First-principles data

formula	space group	functional	atomic volume [Å^3/atom]
AgAl2LiSeTe3	Cm	PBEsol	27.7
Ni2PtTi	P4/mmm	SOGGA	12.4
ClO2Rb	Cmcm	LDA	18.2
AgPtTi2	P4/mmm	optB86b-vdW	15.8
Ba6HfO8	Fm-3m	MACE-MPA-0 (machine-learned potential)	21.3
As2Cd2Ge2P2PbSn	P1	HSE06	24.5
BaO3Sm2	P-3m1	r²SCAN-L	17.3
Nb3W	Pm-3n	revTPSS	17.6
Au2BrK3	P4/mmm	PBEsol	29.8
LaMnO6Sb	P312	r²SCAN+rVV10	13.1
PtSe3TeZr	P3m1	vdW-DF2	28.4
Ga3Te2	C2/m	MACE-MPA-0 (machine-learned potential)	25.6